Simulation summary

r2SCAN gives Pt4Pd3Al (space group I4/mmm) a volume per atom of 14.8 Å3/atom.
r2SCAN gives Ti3Te (space group Pm-3m) an a-axis length of 4.128 Å, a theoretical density of 6.403 g/cm3 and a mean nearest-neighbor separation of 2.919 Å.